Calculated properties

Zn2HfGeO6 (space group #146) / r²SCAN / formation energy referenced to the R-3 phases of ZnGeO3 and ZnHfO3: 33.20 meV atom⁻¹